First-principles data

[DFT-LDA] W2Co3Cu [R-3m], on the lattice of Nb2Co3Cu: DOS within ~0.2 eV of EF = 1.554 states/eV per atom, largest local magnetic moment (spin contribution) = 0.000 μ_B
[r²SCAN+D3(BJ)] TaW3Se8 [Imm2, #44], +1.5% uniaxial strain along [100]: a-axis length = 3.391 Å, b lattice parameter = 25.86 Å, lattice constant c = 5.764 Å, density = 8.965 g/cm3, mean nearest-neighbour distance = 2.537 Å, shortest bond length from W to its first coordination sphere = 2.524 Å